First-principles data

formula & space group & method & result \\
\hline
zirconium monoboride & R3̄m & DFT (r2SCAN) & current spin polarization (I_maj − I_min)/(I_maj + I_min) 0.00 %; smallest principal value of the plasma frequency tensor 2.05 eV; plasma frequency maximized over polarization directions 4.33 eV; ρλ product 18.3 10⁻¹⁶ Ω m²; ρλ along the best axis 13.8 10⁻¹⁶ Ω m²; ρλ figure of merit along the least favorable axis 54.9 10⁻¹⁶ Ω m² \\
Ge₂SbTe₄ & R3̄m & DFT (r2SCAN) & current spin polarization (I_maj − I_min)/(I_maj + I_min) 0.00 %; smallest principal value of the plasma frequency tensor 3.08 eV; plasma frequency maximized over polarization directions 3.79 eV; ρλ product 22.5 10⁻¹⁶ Ω m²; ρλ along the best axis 20.2 10⁻¹⁶ Ω m²; ρλ figure of merit along the least favorable axis 29.0 10⁻¹⁶ Ω m² \\
Hf₂Te₃ & R3m & r2SCAN+rVV10 & current spin polarization (I_maj − I_min)/(I_maj + I_min) 0.00 %; vF (rms) 3.75 10⁵ m/s; smallest principal value of the plasma frequency tensor 0.17 eV; ρλ product 80.9 10⁻¹⁶ Ω m²; ρλ along the best axis 54.2 10⁻¹⁶ Ω m²; plasma frequency along the a axis 1.92 eV \\
AsSiV₂ & P6̄m2 & DFT (r2SCAN) & current spin polarization (I_maj − I_min)/(I_maj + I_min) 0.00 %; smallest principal value of the plasma frequency tensor 1.67 eV; plasma frequency maximized over polarization directions 2.84 eV; ρλ product 26.1 10⁻¹⁶ Ω m²; ρλ along the best axis 16.0 10⁻¹⁶ Ω m²; ρλ figure of merit along the least favorable axis 38.2 10⁻¹⁶ Ω m² \\
Mg₂NPb & R3̄m & DFT (r2SCAN) & current spin polarization (I_maj − I_min)/(I_maj + I_min) 0.00 %; smallest principal value of the plasma frequency tensor 2.43 eV; plasma frequency maximized over polarization directions 7.02 eV; ρλ product 15.6 10⁻¹⁶ Ω m²; ρλ along the best axis 11.8 10⁻¹⁶ Ω m²; ρλ figure of merit along the least favorable axis 43.8 10⁻¹⁶ Ω m² \\
SSc₃Se₃ & I4₁32 & DFT (r2SCAN) & current spin polarization (I_maj − I_min)/(I_maj + I_min) 0.00 %; smallest principal value of the plasma frequency tensor 2.70 eV; plasma frequency maximized over polarization directions 2.70 eV; ρλ product 27.0 10⁻¹⁶ Ω m²; ρλ along the best axis 27.0 10⁻¹⁶ Ω m²; ρλ figure of merit along the least favorable axis 27.0 10⁻¹⁶ Ω m² \\
scandium monotelluride & P6₃/mmc & DFT (r2SCAN) & current spin polarization (I_maj − I_min)/(I_maj + I_min) 0.00 %; smallest principal value of the plasma frequency tensor 1.73 eV; plasma frequency maximized over polarization directions 2.49 eV; ρλ product 31.1 10⁻¹⁶ Ω m²; ρλ along the best axis 27.3 10⁻¹⁶ Ω m²; ρλ figure of merit along the least favorable axis 42.7 10⁻¹⁶ Ω m² \\
LaSTe₂ & Cmcm & r2SCAN+rVV10 & current spin polarization (I_maj − I_min)/(I_maj + I_min) 0.00 %; vF (rms) 4.40 10⁵ m/s; smallest principal value of the plasma frequency tensor 0.53 eV; ρλ product 29.5 10⁻¹⁶ Ω m²; ρλ along the best axis 12.2 10⁻¹⁶ Ω m²; ρλ figure of merit along the least favorable axis 595.4 10⁻¹⁶ Ω m² \\
Cu₁₂Li₃Si₄ & I4̄3d & DFT (r2SCAN) & current spin polarization (I_maj − I_min)/(I_maj + I_min) 0.00 %; smallest principal value of the plasma frequency tensor 3.78 eV; plasma frequency maximized over polarization directions 3.78 eV; ρλ product 19.4 10⁻¹⁶ Ω m²; ρλ along the best axis 19.4 10⁻¹⁶ Ω m²; ρλ figure of merit along the least favorable axis 19.4 10⁻¹⁶ Ω m² \\
Ta4GeSi7 & P6222 & DFT (r2SCAN) & current spin polarization (I_maj − I_min)/(I_maj + I_min) 0.00 %; smallest principal value of the plasma frequency tensor 2.95 eV; plasma frequency maximized over polarization directions 3.44 eV; ρλ product 23.5 10⁻¹⁶ Ω m²; ρλ along the best axis 21.1 10⁻¹⁶ Ω m²; ρλ figure of merit along the least favorable axis 30.8 10⁻¹⁶ Ω m² \\
In₃S₄ & Cmmm & DFT (r2SCAN) & current spin polarization (I_maj − I_min)/(I_maj + I_min) 0.00 %; smallest principal value of the plasma frequency tensor 3.84 eV; plasma frequency maximized over polarization directions 4.29 eV; ρλ product 31.7 10⁻¹⁶ Ω m²; ρλ along the best axis 29.3 10⁻¹⁶ Ω m²; ρλ figure of merit along the least favorable axis 35.4 10⁻¹⁶ Ω m² \\
ScTe₃Zr & R3m & DFT (r2SCAN) & current spin polarization (I_maj − I_min)/(I_maj + I_min) 0.00 %; smallest principal value of the plasma frequency tensor 0.67 eV; plasma frequency maximized over polarization directions 3.10 eV; ρλ product 29.9 10⁻¹⁶ Ω m²; ρλ along the best axis 20.7 10⁻¹⁶ Ω m²; ρλ figure of merit along the least favorable axis 284.8 10⁻¹⁶ Ω m² \\
S₂Sc₄Se₃ & C2/m & r2SCAN+rVV10 & current spin polarization (I_maj − I_min)/(I_maj + I_min) 0.00 %; vF (rms) 4.87 10⁵ m/s; smallest principal value of the plasma frequency tensor 3.08 eV; ρλ product 19.2 10⁻¹⁶ Ω m²; ρλ along the best axis 14.4 10⁻¹⁶ Ω m²; ρλ figure of merit along the least favorable axis 24.7 10⁻¹⁶ Ω m² \\
Ba₃Hf₂KNb₂O₁₂ & R3̄m & r2SCAN+rVV10 & current spin polarization (I_maj − I_min)/(I_maj + I_min) 0.00 %; vF (rms) 3.97 10⁵ m/s; smallest principal value of the plasma frequency tensor 0.16 eV; ρλ product 64.8 10⁻¹⁶ Ω m²; ρλ along the best axis 43.4 10⁻¹⁶ Ω m²; plasma frequency along the a axis 2.13 eV \\
As₂Ga₂Na & R3̄m & DFT (r2SCAN) & current spin polarization (I_maj − I_min)/(I_maj + I_min) 0.00 %; smallest principal value of the plasma frequency tensor 1.16 eV; plasma frequency maximized over polarization directions 2.91 eV; ρλ product 43.9 10⁻¹⁶ Ω m²; ρλ along the best axis 32.0 10⁻¹⁶ Ω m²; ρλ figure of merit along the least favorable axis 173.9 10⁻¹⁶ Ω m² \\
sodium titanium disulfide & P6₃/mmc & DFT (r2SCAN) & current spin polarization (I_maj − I_min)/(I_maj + I_min) 0.00 %; smallest principal value of the plasma frequency tensor 0.06 eV; plasma frequency maximized over polarization directions 2.07 eV; ρλ product 49.1 10⁻¹⁶ Ω m²; ρλ along the best axis 32.8 10⁻¹⁶ Ω m²; vF (rms) 2.77 10⁵ m/s \\
Zr3O2 & R-3c & DFT (r2SCAN) & current spin polarization (I_maj − I_min)/(I_maj + I_min) 0.00 %; smallest principal value of the plasma frequency tensor 1.46 eV; plasma frequency maximized over polarization directions 1.92 eV; ρλ product 60.2 10⁻¹⁶ Ω m²; ρλ along the best axis 42.5 10⁻¹⁶ Ω m²; ρλ figure of merit along the least favorable axis 76.0 10⁻¹⁶ Ω m² \\
Au₃Hg & Pmma & DFT (r2SCAN) & current spin polarization (I_maj − I_min)/(I_maj + I_min) 0.00 %; smallest principal value of the plasma frequency tensor 5.10 eV; plasma frequency maximized over polarization directions 6.80 eV; ρλ product 14.8 10⁻¹⁶ Ω m²; ρλ along the best axis 12.6 10⁻¹⁶ Ω m²; ρλ figure of merit along the least favorable axis 17.9 10⁻¹⁶ Ω m² \\
S₇Tm₅ & C2/m & DFT (r2SCAN) & current spin polarization (I_maj − I_min)/(I_maj + I_min) 0.00 %; smallest principal value of the plasma frequency tensor 0.97 eV; plasma frequency maximized over polarization directions 3.44 eV; ρλ product 61.7 10⁻¹⁶ Ω m²; ρλ along the best axis 27.6 10⁻¹⁶ Ω m²; ρλ figure of merit along the least favorable axis 295.7 10⁻¹⁶ Ω m² \\
Al4Si & R-3m & DFT (r2SCAN) & current spin polarization (I_maj − I_min)/(I_maj + I_min) 0.00 %; smallest principal value of the plasma frequency tensor 11.00 eV; plasma frequency maximized over polarization directions 11.17 eV; ρλ product 6.0 10⁻¹⁶ Ω m²; ρλ along the best axis 5.9 10⁻¹⁶ Ω m²; ρλ figure of merit along the least favorable axis 6.3 10⁻¹⁶ Ω m² \\
AcTe₃ & Cmcm & r2SCAN+rVV10 & current spin polarization (I_maj − I_min)/(I_maj + I_min) 0.00 %; vF (rms) 14.90 10⁵ m/s; smallest principal value of the plasma frequency tensor 0.46 eV; ρλ product 22.3 10⁻¹⁶ Ω m²; ρλ along the best axis 14.9 10⁻¹⁶ Ω m²; plasma frequency along the a axis 7.03 eV \\
SbO2 & Pbcn & r2SCAN+rVV10 & current spin polarization (I_maj − I_min)/(I_maj + I_min) 0.00 %; vF (rms) 4.69 10⁵ m/s; smallest principal value of the plasma frequency tensor 2.03 eV; ρλ product 31.2 10⁻¹⁶ Ω m²; ρλ along the best axis 17.9 10⁻¹⁶ Ω m²; ρλ figure of merit along the least favorable axis 50.3 10⁻¹⁶ Ω m² \\
Os₂Th & P6₃/mmc & DFT (r2SCAN) & current spin polarization (I_maj − I_min)/(I_maj + I_min) 0.00 %; smallest principal value of the plasma frequency tensor 3.21 eV; plasma frequency maximized over polarization directions 4.08 eV; ρλ product 13.8 10⁻¹⁶ Ω m²; ρλ along the best axis 10.4 10⁻¹⁶ Ω m²; ρλ figure of merit along the least favorable axis 16.5 10⁻¹⁶ Ω m² \\
GePaTc & P6̄2m & DFT (r2SCAN) & current spin polarization (I_maj − I_min)/(I_maj + I_min) 0.00 %; smallest principal value of the plasma frequency tensor 1.65 eV; plasma frequency maximized over polarization directions 3.59 eV; ρλ product 21.2 10⁻¹⁶ Ω m²; ρλ along the best axis 10.7 10⁻¹⁶ Ω m²; ρλ figure of merit along the least favorable axis 42.0 10⁻¹⁶ Ω m² \\
Ti5Sb3 & P63/mcm & DFT (r2SCAN) & current spin polarization (I_maj − I_min)/(I_maj + I_min) -35 %; smallest principal value of the plasma frequency tensor 1.63 eV; plasma frequency maximized over polarization directions 2.88 eV; ρλ product 27.9 10⁻¹⁶ Ω m²; ρλ along the best axis 17.8 10⁻¹⁶ Ω m²; ρλ figure of merit along the least favorable axis 39.0 10⁻¹⁶ Ω m² \\
Ca3BiTe2 & P-3m1 & r2SCAN+rVV10 & current spin polarization (I_maj − I_min)/(I_maj + I_min) 0.00 %; vF (rms) 4.85 10⁵ m/s; smallest principal value of the plasma frequency tensor 0.14 eV; ρλ product 41.5 10⁻¹⁶ Ω m²; ρλ along the best axis 27.7 10⁻¹⁶ Ω m²; plasma frequency along the a axis 3.11 eV \\
Cu₂In₃Sn & Pn3̄m & DFT (r2SCAN) & current spin polarization (I_maj − I_min)/(I_maj + I_min) 0.00 %; smallest principal value of the plasma frequency tensor 7.32 eV; plasma frequency maximized over polarization directions 7.32 eV; ρλ product 11.7 10⁻¹⁶ Ω m²; ρλ along the best axis 11.7 10⁻¹⁶ Ω m²; ρλ figure of merit along the least favorable axis 11.7 10⁻¹⁶ Ω m² \\
NbO-type tungsten mononitride & - & DFT (r2SCAN) & current spin polarization (I_maj − I_min)/(I_maj + I_min) 0.00 %; smallest principal value of the plasma frequency tensor 5.46 eV; plasma frequency maximized over polarization directions 5.46 eV; ρλ product 12.0 10⁻¹⁶ Ω m²; ρλ along the best axis 12.0 10⁻¹⁶ Ω m²; ρλ figure of merit along the least favorable axis 12.0 10⁻¹⁶ Ω m² \\
Lu₃S₄ & Cmmm & DFT (r2SCAN) & current spin polarization (I_maj − I_min)/(I_maj + I_min) 0.00 %; smallest principal value of the plasma frequency tensor 3.41 eV; plasma frequency maximized over polarization directions 4.31 eV; ρλ product 25.4 10⁻¹⁶ Ω m²; ρλ along the best axis 22.7 10⁻¹⁶ Ω m²; ρλ figure of merit along the least favorable axis 31.3 10⁻¹⁶ Ω m² \\
Ge₂Pd & Fm3̄m & DFT (r2SCAN) & current spin polarization (I_maj − I_min)/(I_maj + I_min) 0.00 %; smallest principal value of the plasma frequency tensor 6.90 eV; plasma frequency maximized over polarization directions 6.90 eV; ρλ product 10.5 10⁻¹⁶ Ω m²; ρλ along the best axis 10.5 10⁻¹⁶ Ω m²; ρλ figure of merit along the least favorable axis 10.5 10⁻¹⁶ Ω m² \\
LuPt2Ga2 & P-3m1 & DFT (r2SCAN) & current spin polarization (I_maj − I_min)/(I_maj + I_min) 0.00 %; smallest principal value of the plasma frequency tensor 4.66 eV; plasma frequency maximized over polarization directions 6.26 eV; ρλ product 16.2 10⁻¹⁶ Ω m²; ρλ along the best axis 11.2 10⁻¹⁶ Ω m²; ρλ figure of merit along the least favorable axis 20.8 10⁻¹⁶ Ω m² \\
CuIn & P6/mmm & r2SCAN+rVV10 & current spin polarization (I_maj − I_min)/(I_maj + I_min) 0.00 %; vF (rms) 9.86 10⁵ m/s; smallest principal value of the plasma frequency tensor 6.29 eV; ρλ product 11.6 10⁻¹⁶ Ω m²; ρλ along the best axis 10.2 10⁻¹⁶ Ω m²; ρλ figure of merit along the least favorable axis 12.5 10⁻¹⁶ Ω m² \\